Relaxed structures from a DFT study of a free-standing 1.14 nm thick (110) film of Cu (Fm-3m); 9 atomic layers, with 5.5 O atoms/nm² adsorbed in an ordered layer on the top face

They can include metastable forms, forms that only their symmetry keeps from distorting, and reference structures, such as a clean host or a free molecule. Many lattices were held, and may come from another functional.

A film (18 Cu and 1 O atoms), relaxed in PBEsol:
19
Lattice="2.5284 3.5756 0 -2.5284 3.5756 0 0 0 25.1" pbc="T T F"
Cu -2.493 3.529 7.661
Cu 0.035 3.53 7.661
Cu -1.227 1.744 8.797
Cu -1.227 5.315 8.793
Cu -2.485 3.53 10.102
Cu 0.044 3.53 10.101
Cu -1.213 5.317 11.338
Cu -1.213 1.741 11.35
Cu -2.464 3.527 12.609
Cu 0.057 3.526 12.609
Cu -1.194 5.319 13.846
Cu -1.195 1.721 13.887
Cu -2.444 3.517 15.126
Cu 0.07 3.515 15.126
Cu -1.182 5.31 16.334
Cu -1.183 1.769 16.446
Cu -2.383 3.509 17.614
Cu 0.024 3.507 17.615
O 1.348 4.572 18.318

A film (18 Cu and 1 O atoms), relaxed in PBEsol:
19
Lattice="2.5284 3.5756 0 -2.5284 3.5756 0 0 0 25.1" pbc="T T F"
Cu -2.483 3.602 7.608
Cu 0.045 3.602 7.608
Cu -1.219 1.811 8.74
Cu -1.219 5.392 8.742
Cu -2.483 3.603 10.048
Cu 0.045 3.603 10.048
Cu -1.219 1.817 11.286
Cu -1.219 5.393 11.296
Cu -2.487 3.605 12.557
Cu 0.049 3.605 12.557
Cu -1.219 1.823 13.795
Cu -1.219 5.377 13.835
Cu -2.49 3.598 15.075
Cu 0.052 3.598 15.075
Cu -1.219 1.816 16.285
Cu 1.309 1.854 16.395
Cu 0.105 3.593 17.566
Cu 2.513 3.593 17.566
O -1.219 4.658 18.268

A film (18 Cu and 1 O atoms), relaxed in r2SCAN:
19
Lattice="2.5284 3.5756 0 -2.5284 3.5756 0 0 0 25.1" pbc="T T F"
Cu -2.484 3.6 7.575
Cu 0.046 3.6 7.575
Cu -1.219 1.81 8.713
Cu -1.219 5.389 8.717
Cu -2.483 3.599 10.031
Cu 0.044 3.599 10.031
Cu -1.219 1.813 11.274
Cu -1.219 5.388 11.288
Cu -2.487 3.6 12.556
Cu 0.049 3.6 12.556
Cu -1.219 1.819 13.798
Cu -1.219 5.377 13.844
Cu -2.489 3.598 15.091
Cu 0.051 3.598 15.091
Cu -1.219 1.814 16.297
Cu 1.309 1.865 16.421
Cu 0.11 3.601 17.6
Cu 2.509 3.601 17.6
O -1.219 4.671 18.294

A film (18 Cu and 1 O atoms), relaxed in PBEsol:
19
Lattice="2.5284 3.5756 0 -2.5284 3.5756 0 0 0 25.1" pbc="T T F"
Cu -0.011 3.517 7.654
Cu -0.011 7.108 7.654
Cu -1.267 5.313 8.792
Cu 1.246 5.313 8.792
Cu -0.011 3.517 10.101
Cu -0.011 7.109 10.101
Cu -1.269 5.313 11.345
Cu 1.248 5.313 11.345
Cu -0.011 3.524 12.613
Cu -0.011 7.102 12.613
Cu -1.282 5.313 13.873
Cu 1.261 5.313 13.873
Cu -0.011 3.537 15.119
Cu -0.011 7.089 15.119
Cu -1.252 5.313 16.421
Cu 1.231 5.313 16.421
Cu -0.011 3.555 17.597
Cu -0.011 7.071 17.597
O -0.011 1.737 18.09

A film (18 Cu and 1 O atoms), relaxed in r2SCAN:
19
Lattice="2.5284 3.5756 0 -2.5284 3.5756 0 0 0 25.1" pbc="T T F"
Cu -0.011 3.525 7.623
Cu -0.011 7.101 7.623
Cu -1.271 5.313 8.764
Cu 1.25 5.313 8.764
Cu -0.011 3.521 10.082
Cu -0.011 7.105 10.082
Cu -1.272 5.313 11.334
Cu 1.251 5.313 11.334
Cu -0.011 3.528 12.609
Cu -0.011 7.098 12.609
Cu -1.284 5.313 13.88
Cu 1.263 5.313 13.88
Cu -0.011 3.539 15.136
Cu -0.011 7.087 15.136
Cu -1.255 5.313 16.436
Cu 1.234 5.313 16.436
Cu -0.011 3.566 17.641
Cu -0.011 7.06 17.641
O -0.011 1.737 18.109
